DFT results

At the HSE06+D3 level, AgZnGaS3 in I-42d, tetragonal shows a cell volume per atom of 20.3 A^3/atom.
At the hybrid DFT (HSE06) level, Ti2VO4 in C2/m, monoclinic shows a cell volume per atom of 11.1 A^3/atom.